When In-site Hg (next to 3 As and 1 P) in Ga2In2PAs3 (space group R3m, No. 160) (sublattice concentration 1/8) is calculated with DFT (PBEsol) (remark: doubtful: the moment doesn't fit the electron count, so bands are partly filled on this k-mesh), the total magnetization of the cell is 0.569 Bohr magnetons and the maximum atom-resolved spin moment is 0.055 Bohr magnetons.
When N substituting for O (next to 1 Hf and 2 Zr) in HfZr2TiO8 (space group Cmmm) (1 in 16) is calculated with DFT (PBEsol), the total magnetization of the cell is 0.999 Bohr magnetons and the maximum atom-resolved spin moment is 0.443 Bohr magnetons.
We ran DFT-LDA on a neutral N-site vacancy (site 3 of 8) in ordered Ge0.5Si2.5N4 (space group Pm, No. 6) (28-atom supercell) (remark: doubtful) and found that its total magnetization of the cell is 0.330 Bohr magnetons and its maximum atom-resolved spin moment is 0.021 Bohr magnetons.
We ran DFT (PBEsol) on O-site N (next to 1 Ge and 2 Si) in ordered Ge0.5Si0.5O2 (space group Cmmm, No. 65) (25% N-doped, +2% (001) epitaxial strain ({001} in tetragonal indexing)) and found that its total magnetization of the cell is 1 Bohr magnetons.
We ran DFT (PBE) on N substituting for O (site 2 of 4) in ZrSi3O8 (space group C2) (1 in 16) and found that its total magnetization of the cell is 1 Bohr magnetons and its maximum atom-resolved spin moment is 0.908 Bohr magnetons.
We ran DFT (PBEsol) on Ga substituting for Ge (site 2 of 2) in Ge5SiN8 (space group I-4) (1 in 10) and found that its total magnetization of the cell is 0.999 Bohr magnetons and its maximum atom-resolved spin moment is 0.085 Bohr magnetons.
When a neutral P-site vacancy in Ag6Sc3Na3As4P2 (space group P321, No. 150) (36-atom supercell) is calculated with DFT-LDA (remark: doubtful: the moment doesn't fit the electron count, so bands are partly filled on this k-mesh), the total magnetization of the cell is 0.530 Bohr magnetons and the maximum atom-resolved spin moment is 0.053 Bohr magnetons.
When Ta-site Ti in NbTaLi2O6 (space group R3, No. 146) (sublattice concentration 1/4) is calculated with PBE+U (remark: doubtful), the total magnetization of the cell is 0.000 Bohr magnetons and the maximum atom-resolved spin moment is 0.001 Bohr magnetons.
When a neutral Si-site vacancy (site 1 of 3) in ordered Ge1.5Si1.5N4 (space group Cc, No. 9) (28-atom supercell) is calculated with DFT (PBE), the total magnetization of the cell is 4 Bohr magnetons and the maximum atom-resolved spin moment is 0.613 Bohr magnetons.
We ran AM05 on Ti-site Sb in dolomite-type BaB2TiO6 (sublattice concentration 1/4) (remark: doubtful: the moment doesn't fit the electron count, so bands are partly filled on this k-mesh) and found that its total magnetization of the cell is 0.799 Bohr magnetons and its maximum atom-resolved spin moment is 0.219 Bohr magnetons.
We ran r²SCAN+D3(BJ)-ATM on Ti substituting for Ta (site 3 of 3) in TaNbO5 (space group P1) (1 in 6) and found that its total magnetization of the cell is 1 Bohr magnetons and its maximum atom-resolved spin moment is 0.099 Bohr magnetons.
We ran DFT (PBEsol) on P on a lattice site in a sheet of carbon (sublattice concentration 1/32) and found that its total magnetization of the cell is 1 Bohr magnetons and its maximum atom-resolved spin moment is 0.075 Bohr magnetons.
We ran DFT (PBEsol) on Cu substituting for Zn (site 3 of 3) in MgZnO2 (space group Cm) (11.1% Cu) and found that its total magnetization of the cell is 1 Bohr magnetons and its maximum atom-resolved spin moment is 0.579 Bohr magnetons.
We ran PBE+D3(BJ) on a neutral Ge vacancy (site 1 of 3) in SnGe3Si2N8 (space group Pm) (28-atom cell) and found that its total magnetization of the cell is 4.001 Bohr magnetons and its maximum atom-resolved spin moment is 0.680 Bohr magnetons.
When a neutral Si-site vacancy (site 2 of 2) in ZnCdSi2O6 (space group R3, No. 146) (40-atom supercell) is calculated with DFT (PBE), the total magnetization of the cell is 4 Bohr magnetons and the maximum atom-resolved spin moment is 0.483 Bohr magnetons.
When Al substituting for Mg (site 2 of 3) in MgSnO2 (space group Pm) (1 in 6) is calculated with r²SCAN+rVV10 (remark: doubtful), the total magnetization of the cell is 0.500 Bohr magnetons and the maximum atom-resolved spin moment is 0.037 Bohr magnetons.
We ran r2SCAN meta-GGA on Au-site Pt (4-fold site) in tetragonal AuCsCl3 (space group I4/mmm, No. 139) (sublattice concentration 1/6) (remark: doubtful) and found that its total magnetization of the cell is 0.111 Bohr magnetons and its maximum atom-resolved spin moment is 0.178 Bohr magnetons.
We ran r2SCAN meta-GGA on O-site P (site 3 of 3) in TiSi2O6 (space group C2, No. 5) (sublattice concentration 1/24) and found that its total magnetization of the cell is 1 Bohr magnetons and its maximum atom-resolved spin moment is 0.349 Bohr magnetons.
We ran DFT (PBE) on Zr-site Ta in reidite (zirconium silicate) (space group I4_1/a, No. 88) (sublattice concentration 1/4) and found that its total magnetization of the cell is 0.999 Bohr magnetons.
We ran r2SCAN meta-GGA on O-site N (next to 1 Mo) in ordered W0.5Mo0.5O3 (space group P4/n, No. 85) (8.33% N substitution) and found that its total magnetization of the cell is 1 Bohr magnetons and its maximum atom-resolved spin moment is 0.230 Bohr magnetons.
When S-site N in rock salt barium sulfide (25% N substitution) is calculated with revPBE, the total magnetization of the cell is 1 Bohr magnetons and the maximum atom-resolved spin moment is 0.853 Bohr magnetons.
When vanadium-site Sb in MnB2VO6 (space group R-3, No. 148) (sublattice concentration 1/4) is calculated with r2SCAN meta-GGA, the total magnetization of the cell is 24 Bohr magnetons and the maximum atom-resolved spin moment is 4.180 Bohr magnetons.
We ran DFT (PBEsol) on Sn substituting for P (site 4 of 7) in Ga3Al4P7 (space group R3m) (3.57% Sn) (remark: doubtful: the moment doesn't fit the electron count, so bands are partly filled on this k-mesh) and found that its total magnetization of the cell is 0.556 Bohr magnetons and its maximum atom-resolved spin moment is 0.068 Bohr magnetons.
We ran r2SCAN meta-GGA on Fe substituting for Mn in MnRh2O4 (space group I41/amd) (1 in 4) and found that its total magnetization of the cell is 1 Bohr magnetons and its maximum atom-resolved spin moment is 4.376 Bohr magnetons.